Calculated properties

[r2SCAN+rVV10] CsLiSnAs2 [C2/m]: electron density of states mass = 0.21 m_e, effective density of conduction states at 300 K = 2.3e+18 per cm³, distance to the next conduction band = 0.76 eV, hole mass = 0.93 m_e, hole density of states mass = 2.8 m_e, effective density of valence states at 300 K = 1.2e+20 per cm³
[DFT-r2SCAN] YMgZr2Ir4 [R-3m]: field gradient Vzz (Zr) = 1.58 ×10²¹ V/m², field gradient's asymmetry (Zr) = 0.00, quadrupole coupling size (Zr) = 6.72 MHz, highest NQR line (Zr) = 2.02 MHz
[r2SCAN+U+rVV10] Ni1 O8 S2 [C2/m]: site moments (Ni) = 0.61 μB
[DFT-r2SCAN] CsNa3P4O12·4H2O [Imm2]: nearest neighbours (H–O) = 0.97 Å, nearest neighbours (P–O) = 1.48 Å, nearest neighbours (Na–O) = 2.35 Å, nearest neighbours (Cs–O) = 3.09 Å
[DFT-r2SCAN] Al2 Am1 S4 [Cccm]: field gradient Vzz (Al) = -1.30 ×10²¹ V/m², field gradient's asymmetry (Al) = 0.26, quadrupole coupling size (Al) = 4.61 MHz, highest NQR line (Al) = 1.37 MHz
[r2SCAN with spin–orbit coupling] As1 Na3 [P6_3/mmc]: valence spin splitting = 0.00 meV, valence spin splitting coefficient α = 0.00 eV Å, conduction spin splitting = 0.00 meV, conduction spin splitting coefficient α = 0.00 eV Å
[DFT-r2SCAN] Pd1 Se1 [P6_3/mmc]: width of hyperbolic range = 0.00 eV, mean interband ε2 from 800 to 2500 nm = 47
[r2SCAN+rVV10] Ag1 Np1 Se3 Tl1 [Cmcm]: hole mass (along a) = 1.4 m_e, hole mass (along b) = 2.1 m_e, hole mass (along c) = 4.1 m_e
[r2SCAN+U] Al1 Mn1 O4 [I4_1md]: field gradient Vzz (Mn) = -2.45 ×10²¹ V/m², field gradient's asymmetry (Mn) = 0.49, quadrupole coupling size (Mn) = 19.5 MHz, highest NQR line (Mn) = 5.62 MHz, field gradient Vzz (Al) = 0.58 ×10²¹ V/m², field gradient's asymmetry (Al) = 0.46
[r2SCAN+rVV10] C18H18N4O4 [P-1]: mean electron mass = 7.40 electron masses
[DFT-r2SCAN] Al8 Rh2 Si1 [C2/m]: permittivity at 633 nm (ε1) = 9.4, permittivity at 633 nm (ε2) = 35
[r2SCAN+U+rVV10] Cs1 I6 Mg1 Ti1 [C2]: nearest neighbours (Ti–I) = 2.82 Å, nearest neighbours (Mg–I) = 2.89 Å, nearest neighbours (Cs–I) = 3.77 Å
[DFT-r2SCAN] TlVO(SO4)2 [P212121]: electron density of states mass = 7.1 m_e, effective density of conduction states at 300 K = 4.7e+20 per cm³, distance to the next conduction band = 0.00 eV, hole mass = 4.3 m_e, hole density of states mass = 8.3 m_e, effective density of valence states at 300 K = 6e+20 per cm³
[r2SCAN+U] CuNiFeF6 [P42nm]: mean electron mass = 6.70 electron masses
[DFT-HSE06] Cu1 Ga1 Mn1 O4 [P4_122]: sizes of the largest moments within atomic spheres (Mn) = 3.02 μB, sizes of the largest moments within atomic spheres (Cu) = 0.21 μB
[DFT-r2SCAN] RhPt8 [I4/mmm]: interband ε2 (0.5 eV) = 102, interband ε2 (0.75 eV) = 64, interband ε2 (1 eV) = 50, interband ε2 (1.25 eV) = 38, interband ε2 (1.5 eV) = 33, interband ε2 (2 eV) = 24
[DFT-r2SCAN] Ni4 Sc2 Zn3 [Cmce]: field gradient Vzz (Sc) = 2.56 ×10²¹ V/m², field gradient's asymmetry (Sc) = 0.09, quadrupole coupling size (Sc) = 13.6 MHz, highest NQR line (Sc) = 2.91 MHz
[DFT-r2SCAN] Ba2 Li2 O6 U1 [R-3m]: volume = 15 Å³ per atom
[DFT-r2SCAN] Ni4 Ta1 Zn5 [P4/mmm]: states at the Fermi level = 0.49 per eV per atom
[DFT-HSE06] Ga1 O9 Sr3 Ti2 [P-3m1]: computed gap of one spin = 4.55 eV
[DFT-r2SCAN] Ge4 Pt2 Y3 [C2/m]: shear modulus = 51.6 GPa, Young's modulus = 133 GPa, Poisson ratio = 0.29, density = 8.43 g/cm³, hydrostatic bulk modulus = 97.4 GPa, universal anisotropy index = 0.41
[DFT-r2SCAN] Ga1 Ge2 Ru3 [P4/mmm]: states at the Fermi level per eV per atom of its element (Ru 4d) = 0.34, states at the Fermi level per eV per atom of its element (Ga 4s) = 0.038, states at the Fermi level per eV per atom of its element (Ga 4p) = 0.098, states at the Fermi level per eV per atom of its element (Ge 4s) = 0.057, states at the Fermi level per eV per atom of its element (Ge 4p) = 0.091
[DFT-r2SCAN] B27 HfB: nearest neighbours (B–B) = 1.90 Å, nearest neighbours (Hf–B) = 2.50 Å
[DFT-r2SCAN] Al5 Hf1 Ir1 [P4/mmm]: resistivity times mean free path along worst axis = 22.9 ×10⁻¹⁶ Ω m²